When an O atom (bonded to 2 In, 1 Ga and 1 Zn; 3.95 Å from the defect) at interstitial H (charge -1; as a hydroxyl; nearest metals Ga at 2.6 Å, Zn at 2.6 Å, Zn at 2.8 Å, In at 2.9 Å and In at 3.1 Å) in amorphous InGaZnO4 is calculated with HSE06 on r2SCAN geometries (remark: such values missed their lab check; a learned potential made the glass; metals trap two of the electrons, and in HSE06 such forms are almost never as stable as charge +1), the ¹⁷O NMR quadrupolar coupling parameter C_Q is 4.47 MHz.
When an O atom (bonded to 3 Ga; 3.67 Å from the defect) at interstitial H (charge -1; as a hydroxyl; nearest metals Ga at 2.3 Å, Ga at 2.5 Å, Ga at 2.6 Å, Zn at 3.1 Å and Zn at 3.1 Å) in amorphous Ga-Zn-O with Ga:Zn = 1:2 is calculated with r²SCAN (remark: such values missed their lab check; a learned potential made the glass; metals trap two of the electrons, and in HSE06 such forms are almost never as stable as charge +1), the ¹⁷O NMR quadrupolar coupling parameter C_Q is 6.01 MHz and the EFG tensor asymmetry is 0.44.
When an O atom (bonded to 3 Ga; 3.44 Å from the defect) at an O vacancy (charge 0; the missing O was bonded to 3 Ga; nearest metals Ga at 1.5 Å, Ga at 1.6 Å, Ga at 2.2 Å, Ga at 3.4 Å and Ga at 3.5 Å) in amorphous Ga2O3 is calculated with HSE06 on r2SCAN geometries (remark: such values missed their lab check; a learned potential made the glass), the ¹⁷O NMR quadrupolar coupling parameter C_Q is 6.07 MHz.
When an O atom (bonded to 1 In, 1 Ga and 2 Zn; 3.23 Å from the defect) at interstitial H (charge -1; as H on metal; nearest metals Zn at 1.7 Å, Zn at 1.9 Å, In at 2.2 Å, Zn at 2.7 Å and Ga at 3.5 Å) in amorphous indium gallium zinc oxide with an atomic ratio of In:Ga:Zn = 1:1:2 is calculated with LAK on r2SCAN geometries (remark: such values missed their lab check; a learned potential made the glass; usually not the lowest form at this charge), the ¹⁷O NMR quadrupolar coupling parameter C_Q is 3.47 MHz.
We ran HSE06 on r2SCAN geometries on an O atom (bonded to 3 In; to 4 In without the defect; 2.84 Å from the defect) at an O vacancy holding one H (charge +1; as H on metal; the missing O was bonded to 1 In and 3 Zn; nearest metals Zn at 2.0 Å, Zn at 2.1 Å, Zn at 2.4 Å, In at 2.5 Å and In at 3.0 Å) in amorphous indium gallium zinc oxide with an atomic ratio of In:Ga:Zn = 3:1:1 (remark: such values missed their lab check; a learned potential made the glass) and found that its ¹⁷O NMR quadrupolar coupling parameter C_Q is 4.89 MHz.
When an O atom (bonded to 2 In and 2 Zn at 2.00 to 2.36 Å) in amorphous In-Zn-O with In:Zn = 1:1 (melt-quench model no. 1, without defects) is calculated with r2SCAN with semicore states (remark: such values missed their lab check; a learned potential made the glass), the ¹⁷O NMR quadrupolar coupling parameter C_Q is -2.92 MHz.
We ran HSE06 on r2SCAN geometries on an O atom (bonded to 2 In and 2 Ga at 1.88 to 2.63 Å) in amorphous indium gallium zinc oxide with an atomic ratio of In:Ga:Zn = 4:1:1 (melt-quench model no. 2, without defects) (remark: such values missed their lab check; a learned potential made the glass) and found that its ¹⁷O NMR quadrupolar coupling parameter C_Q is 4.18 MHz.
We ran HSE06 on r2SCAN geometries on an O atom (bonded to 1 In, 1 Ga and 1 Zn at 1.83 to 2.18 Å) in amorphous In-Ga-Zn oxide (In:Ga:Zn = 2:2:1) (defect-free, quenched sample 8) (remark: such values missed their lab check; a learned potential made the glass; the sign means little, as η is near 1) and found that its ¹⁷O NMR quadrupolar coupling parameter C_Q is -3.21 MHz.
We ran LAK on r2SCAN geometries on an O atom (bonded to 2 In and 1 Zn; 3.03 Å from the defect) at an O vacancy holding two H (charge +2; as one H on metal and a hydroxyl; the missing O was bonded to 2 In, 1 Ga and 1 Zn; nearest metals In at 2.1 Å, Zn at 2.2 Å, In at 2.2 Å, Ga at 2.4 Å and Ga at 3.7 Å) in amorphous indium gallium zinc oxide with an atomic ratio of In:Ga:Zn = 10:1:1 (remark: such values missed their lab check; a learned potential made the glass) and found that its ¹⁷O NMR quadrupolar coupling parameter C_Q is 4.24 MHz.
We ran HSE06 on r2SCAN geometries on an O atom (bonded to 1 In, 1 Ga and 2 Zn; 3.16 Å from the defect) at an O vacancy (charge 0; the missing O was bonded to 1 In, 1 Ga and 2 Zn; nearest metals Ga at 1.7 Å, Zn at 1.9 Å, Zn at 2.0 Å, In at 2.9 Å and Ga at 3.2 Å) in amorphous indium gallium zinc oxide with an atomic ratio of In:Ga:Zn = 4:2:3 (remark: such values missed their lab check; a learned potential made the glass) and found that its ¹⁷O NMR quadrupolar coupling parameter C_Q is 4.18 MHz.
We ran LAK on r2SCAN geometries on an O atom (bonded to 1 In and 3 Zn; 3.76 Å from the defect) at an O vacancy (charge +2; the missing O was bonded to 2 In and 2 Zn; nearest metals Zn at 1.8 Å, Zn at 2.4 Å, In at 2.6 Å, Zn at 2.6 Å and In at 2.7 Å) in amorphous In-Zn oxide (In:Zn = 1:3) (remark: such values missed their lab check; a learned potential made the glass) and found that its ¹⁷O NMR quadrupolar coupling parameter C_Q is -2.08 MHz.
We ran HSE06 on r2SCAN geometries on an O atom (bonded to 3 Ga at 1.82 to 1.90 Å) in amorphous Ga-Zn-O with Ga:Zn = 1:1 (melt-quench model no. 2, without defects) (remark: such values missed their lab check; a learned potential made the glass) and found that its ¹⁷O NMR quadrupolar coupling parameter C_Q is 6.16 MHz.